* cubic SrTiO3 (Pm-3m) with Ta/(Ta+Ti) = 6.25% (1.0×10²¹ cm⁻³), periodically doped with neutral impurities, r2SCAN cell parameters from before doping, excluding SOC: HSE06 on r2SCAN geometries (remark: not checked against measurements; forms that distort the whole host were lower) Fermi energy measured from the bottom of the conduction band in the dopant-free host with as many added electrons and a uniform neutralizing background 0.178 eV
* InAlP2:Se (space group P-4m2) with Se substituting 3.12% of P, [Se_P] = 6.8×10²⁰ cm⁻³, long-range-ordered alloy, regularly spaced neutral dopants, constrained to the pristine r2SCAN cell, no SO coupling: r2SCAN meta-GGA (remark: not checked against measurements; the sampled k-points may miss some valleys) Fermi energy measured from the bottom of the conduction band in the dopant-free host with as many added electrons and a uniform neutralizing background 0.267 eV